DFT results

ZrTaWC3 [P-3m1, No. 164], -2.4% uniaxial strain along [1-100]; DFT (PBEsol); electronic density of states near the Fermi level (within about 0.4 eV) 0.323 states/eV per atom; E_strained − E_unstrained 9.516 meV/atom; stress along the uniaxial loading direction (positive for tension) -11.28 GPa
HfNbO4 [P21, No. 4], on the lattice of HfTiO4; DFT (PBEsol); electronic density of states near the Fermi level (within about 0.4 eV) 0.428 states/eV per atom
Ge6SiC5 [Cm], at 8 GPa; DFT-LDA; electronic density of states near the Fermi level (within about 0.4 eV) 0.188 states/eV per atom
Mo3ReS5Se3 [Cm, No. 8], +2.4% biaxial strain in the (100) plane; DFT-LDA (remark: doubtful); electronic density of states near the Fermi level (within about 0.4 eV) 0.278 states/eV per atom
TaW2SnSe3S5 [P3m1, No. 156], +2.4% biaxial strain in the (0001) plane; r²SCAN+rVV10 (remark: doubtful: the result may owe much to the strain of another method's geometry); electronic density of states near the Fermi level (within about 0.4 eV) 0.284 states/eV per atom
HfTi3Nb2N6 [P3m1, No. 156]; WC; electronic density of states near the Fermi level (within about 0.4 eV) 0.414 states/eV per atom
W3VS8 [Pmm2], +0.8% uniaxial strain along [100]; GFN1-xTB (tight binding); electronic density of states near the Fermi level (within about 0.4 eV) 0.393 states/eV per atom; E_strained − E_unstrained 0.600 meV/atom; stress along the uniaxial loading direction (positive for tension) 1.308 GPa
Zr4Co7Ge6 [Im-3m, No. 229], +0.8% biaxial strain in the (001) plane; DFT-LDA; electronic density of states near the Fermi level (within about 0.4 eV) 0.522 states/eV per atom
Pt10Tl2AsP [Pmmm, No. 47], -0.8% uniaxial strain along [100]; DFT (PBEsol); electronic density of states near the Fermi level (within about 0.4 eV) 0.253 states/eV per atom; E_strained − E_unstrained 0.480 meV/atom; stress along the uniaxial loading direction (positive for tension) -1.053 GPa
AlB5N4P2 [Amm2, No. 38]; rev-vdW-DF2; electronic density of states near the Fermi level (within about 0.4 eV) 0.134 states/eV per atom
Ru2CoNiSi8 [R3m, No. 160]; vdW-DF-cx; electronic density of states near the Fermi level (within about 0.4 eV) 0.362 states/eV per atom
Sb2AlP3 [Cc, No. 9], on the lattice of In2AlP3; DFT-LDA; electronic density of states near the Fermi level (within about 0.4 eV) 0.339 states/eV per atom
WSnS4 [Imma, No. 74], -2% biaxial strain in the (001) plane; DFT (PBEsol); electronic density of states near the Fermi level (within about 0.4 eV) 0.397 states/eV per atom; E_strained − E_unstrained 4.874 meV/atom; average in-plane stress (tensile positive) -1.720 GPa
HfWO4 [Pc, No. 7]; DFT (PBEsol); electronic density of states near the Fermi level (within about 0.4 eV) 0.363 states/eV per atom
B13P2 [R-3m, No. 166], at 8 GPa; DFT (PBEsol); electronic density of states near the Fermi level (within about 0.4 eV) 0.199 states/eV per atom
Zr3VO8 [Pm-3m, No. 221], at 4 GPa; DFT (PBEsol); electronic density of states near the Fermi level (within about 0.4 eV) 0.211 states/eV per atom; spin polarization near the Fermi level 99.82 %; largest single-site spin moment (m_max) 0.910 μ_B
RuCoPd2Si8 [P4mm, No. 99]; PW91; electronic density of states near the Fermi level (within about 0.4 eV) 0.296 states/eV per atom
Co3Pd2Si10 [C2/m, No. 12]; DFT (PBEsol); electronic density of states near the Fermi level (within about 0.4 eV) 0.228 states/eV per atom
TaNb3Co8 [P3m1, No. 156], spins ferromagnetic; DFT (PBEsol); electronic density of states near the Fermi level (within about 0.4 eV) 1.452 states/eV per atom; spin polarization near the Fermi level -5.09 %; largest single-site spin moment (m_max) 0.414 μ_B
Ag12Sn3Sb [Pmm2, No. 25], +1.6% uniaxial strain along [001], other dimensions held; r2SCAN meta-GGA; electronic density of states near the Fermi level (within about 0.4 eV) 0.255 states/eV per atom; E_strained − E_unstrained 1.617 meV/atom; stress along the uniaxial loading direction (positive for tension) 1.699 GPa
LaCoAl4 [Pmma, No. 51]; r2SCAN meta-GGA; electronic density of states near the Fermi level (within about 0.4 eV) 0.251 states/eV per atom
NbZrTi2Si8 [Amm2]; optB88-vdW; electronic density of states near the Fermi level (within about 0.4 eV) 0.348 states/eV per atom
Mo3ReS8 [Pmm2], +1.5% uniaxial strain along [100]; optB88-vdW; electronic density of states near the Fermi level (within about 0.4 eV) 0.255 states/eV per atom
Ti2CoPtSi2 [P21/m, No. 11], +2.4% uniaxial strain along [100]; DFT (PBE); electronic density of states near the Fermi level (within about 0.4 eV) 0.644 states/eV per atom